Computed values

formula, case, method, remark, result
isolated neutral K–Cr diatomic system, "lowest electronic state found, the interaction energy over the bare nuclei's repulsion", scalar-relativistic r2SCAN, not checked against measurements, interatomic screening function at 1.8 Å separation 0.00101; interatomic screening function at 2 Å separation 0.000564; interatomic screening function at 2.2 Å separation 0.000288; interatomic screening function at 2.4 Å separation 9.56e-05; interatomic screening function at 2.6 Å separation -4.41e-05; interatomic screening function at 2.8 Å separation -0.000144
isolated neutral Na–Al diatomic system, "lowest electronic state found, the interaction energy over the bare nuclei's repulsion", scalar-relativistic r2SCAN, not checked against measurements, interatomic screening function at 1.4 Å separation 0.00602; interatomic screening function at 1.5 Å separation 0.00483; interatomic screening function at 1.6 Å separation 0.00389; interatomic screening function at 1.8 Å separation 0.00244; interatomic screening function at 2 Å separation 0.00140; interatomic screening function at 2.2 Å separation 0.000424
isolated neutral Xe–Bi diatomic system, "lowest electronic state found, the interaction energy over the bare nuclei's repulsion", scalar-relativistic r2SCAN, not checked against measurements, interatomic screening function at 0.9 Å separation 0.00877; interatomic screening function at 1 Å separation 0.00627; interatomic screening function at 1.1 Å separation 0.00452
isolated neutral S–Fe diatomic system, "lowest electronic state found, the interaction energy over the bare nuclei's repulsion", scalar-relativistic r2SCAN, not checked against measurements, interatomic screening function at 1.1 Å separation 0.00636; interatomic screening function at 1.2 Å separation 0.00419; interatomic screening function at 1.3 Å separation 0.00258; interatomic screening function at 1.4 Å separation 0.00136; interatomic screening function at 1.5 Å separation 0.000432; interatomic screening function at 1.6 Å separation -0.000246
isolated neutral As–Rb diatomic system, "lowest electronic state found, the interaction energy over the bare nuclei's repulsion", scalar-relativistic r2SCAN, not checked against measurements, interatomic screening function at 0.3 Å separation 0.134; interatomic screening function at 0.35 Å separation 0.106; interatomic screening function at 0.4 Å separation 0.0842; interatomic screening function at 0.45 Å separation 0.0675; interatomic screening function at 0.5 Å separation 0.0553; interatomic screening function at 0.6 Å separation 0.0373
isolated neutral Al–K diatomic system, "lowest electronic state found, the interaction energy over the bare nuclei's repulsion", scalar-relativistic r2SCAN, not checked against measurements, interatomic screening function at 1.5 Å separation 0.00509; interatomic screening function at 1.6 Å separation 0.00387; interatomic screening function at 1.8 Å separation 0.00228; interatomic screening function at 2 Å separation 0.00131; interatomic screening function at 2.2 Å separation 0.000665; interatomic screening function at 2.4 Å separation 0.000221
isolated neutral In–Pb diatomic system, "lowest electronic state found, the interaction energy over the bare nuclei's repulsion", scalar-relativistic r2SCAN, "not checked against measurements; lacks spin-orbit coupling, which matters here", interatomic screening function at 2 Å separation 0.000128; interatomic screening function at 2.2 Å separation 2.09e-05; interatomic screening function at 2.4 Å separation -4.63e-05; interatomic screening function at 2.6 Å separation -8.26e-05
isolated neutral S–Ar diatomic system, "lowest electronic state found, the interaction energy over the bare nuclei's repulsion", scalar-relativistic r2SCAN, not checked against measurements, interatomic screening function at 1 Å separation 0.0198; interatomic screening function at 1.1 Å separation 0.0138; interatomic screening function at 1.2 Å separation 0.00951; interatomic screening function at 1.3 Å separation 0.00652; interatomic screening function at 1.4 Å separation 0.00447; interatomic screening function at 1.5 Å separation 0.00308
isolated neutral H–Se diatomic system, "lowest electronic state found, the interaction energy over the bare nuclei's repulsion", scalar-relativistic r2SCAN, not checked against measurements, interatomic screening function at 0.05 Å separation 0.676; interatomic screening function at 0.07 Å separation 0.593; interatomic screening function at 0.1 Å separation 0.498; interatomic screening function at 0.125 Å separation 0.435; interatomic screening function at 0.15 Å separation 0.380; interatomic screening function at 0.2 Å separation 0.291
isolated neutral Xe–Ta diatomic system, "lowest electronic state found, the interaction energy over the bare nuclei's repulsion", scalar-relativistic r2SCAN, "not checked against measurements; lacks spin-orbit coupling, which matters here", interatomic screening function at 2 Å separation 0.000237; interatomic screening function at 2.2 Å separation 0.000115; interatomic screening function at 2.4 Å separation 5.23e-05; interatomic screening function at 2.6 Å separation 2.3e-05; interatomic screening function at 2.8 Å separation 1.12e-05; interatomic screening function at 3 Å separation 6.62e-06
isolated neutral C–I diatomic system, "lowest electronic state found, the interaction energy over the bare nuclei's repulsion", scalar-relativistic r2SCAN, not checked against measurements, interatomic screening function at 1.1 Å separation 0.00996; interatomic screening function at 1.2 Å separation 0.00656; interatomic screening function at 1.3 Å separation 0.00404; interatomic screening function at 1.4 Å separation 0.00221; interatomic screening function at 1.5 Å separation 0.000916; interatomic screening function at 1.6 Å separation 1.83e-05
an isolated pair of neutral Mo and Ag atoms, "lowest electronic state found, the interaction energy over the bare nuclei's repulsion", scalar-relativistic r2SCAN, not checked against measurements, interatomic screening function at 2.2 Å separation -1.37e-05; interatomic screening function at 2.4 Å separation -8.28e-05
an isolated pair of neutral Cu and Ge atoms, "lowest electronic state found, the interaction energy over the bare nuclei's repulsion", scalar-relativistic r2SCAN, not checked against measurements, interatomic screening function at 0.25 Å separation 0.179; interatomic screening function at 0.3 Å separation 0.140; interatomic screening function at 0.35 Å separation 0.110; interatomic screening function at 0.4 Å separation 0.0848; interatomic screening function at 0.45 Å separation 0.0668; interatomic screening function at 0.5 Å separation 0.0539
isolated neutral P–Pd diatomic system, "lowest electronic state found, the interaction energy over the bare nuclei's repulsion", scalar-relativistic r2SCAN, not checked against measurements, interatomic screening function at 2 Å separation -0.000511
isolated neutral Si–Lu diatomic system, "lowest electronic state found, the interaction energy over the bare nuclei's repulsion", scalar-relativistic r2SCAN, not checked against measurements, interatomic screening function at 0.6 Å separation 0.0323; interatomic screening function at 0.7 Å separation 0.0221; interatomic screening function at 0.8 Å separation 0.0157; interatomic screening function at 0.9 Å separation 0.0114; interatomic screening function at 1 Å separation 0.00813; interatomic screening function at 1.1 Å separation 0.00573
isolated neutral V–Lu diatomic system, "lowest electronic state found, the interaction energy over the bare nuclei's repulsion", scalar-relativistic r2SCAN, not checked against measurements, interatomic screening function at 0.3 Å separation 0.116; interatomic screening function at 0.35 Å separation 0.0903; interatomic screening function at 0.4 Å separation 0.0701; interatomic screening function at 0.45 Å separation 0.0547; interatomic screening function at 0.5 Å separation 0.0432; interatomic screening function at 0.6 Å separation 0.0279